Q: What does r2SCAN+rVV10 and r2SCAN give for Mg4Te3S (Pmm2)?
A: The average energy of the polar longitudinal-optic modes is 40 meV.

Q: What does r²SCAN give for Ba₄RhSbO₈ (Cmmm)?
A: The average energy of the polar longitudinal-optic modes is 53 meV.

Task: estimate the r²SCAN result for the calcium phosphide Ca₅P₈ (C2/m).
Answer: average energy of the polar longitudinal-optic modes 34 meV

Task: estimate the r²SCAN result for the barium niobium nitride BaNb₂N₄ (Cc).
Answer: average energy of the polar longitudinal-optic modes 60 meV

Q: What does r²SCAN give for Nb₂RuPdSn₂ intermetallic (I4̄2d)?
A: The average energy of the polar longitudinal-optic modes is 31 meV.

Task: estimate the r2SCAN+rVV10 and r2SCAN result for Ge3AsP2 (C2/m).
Answer: average energy of the polar longitudinal-optic modes 34 meV

Q: What does r²SCAN give for the strontium lutetium copper sulfide SrLuCuS₃ (Cmcm)?
A: The average energy of the polar longitudinal-optic modes is 31 meV.

Q: What does r²SCAN give for the calcium tin sulfide CaSnS₃ (R3̄)?
A: The average energy of the polar longitudinal-optic modes is 38 meV.